Compound; Space group; System; Theory; Remark; Highest zone-center phonon [cm⁻¹]
CsTaOBrF3; P1; -; r²SCAN+D3(BJ); without LO-TO splitting; 632
Ba4PbTe5; I4/mmm; -; HSE; without LO-TO splitting; 129
SrScAu2Ga2; P-3m1; -; MACE-MPA-0 (machine-learned potential); without LO-TO splitting; 182
Al2InGaAsSb3; Amm2; -; GGA-PBEsol; without LO-TO splitting; 320
RbNaMg2As2; P4mm; -; PET-OMat-S (machine-learned potential); without LO-TO splitting; 290
Ga2Al3N5; R3m; under 2 GPa; GGA-PBEsol; without LO-TO splitting; 834
Ca3BPO3; P63/mmc; -; r²SCAN; without LO-TO splitting; 1308
YPt2Cu; P4/mmm; lattice parameters set to YPt2Pd values; HISS; without LO-TO splitting; 205
Ga3AlPAs3; Amm2; -; PBEsol+D3(BJ); without LO-TO splitting; 385
Cu3Ag; I4/mmm; -; PET-MAD-S 1.6 (machine-learned potential); without LO-TO splitting; 217
AgLi4NBr2; R-3m; -; PBE0-1/3; without LO-TO splitting; 688
Hf4NiZn; Cmmm; lattice parameters set to Hf4PdZn values; MACE-MPA-0 (machine-learned potential); without LO-TO splitting; 148